[HSE06] Zr2CuAs4 (P-4m2), +0.75% biaxial strain in the (001) plane: theoretical Eg = 0.0 eV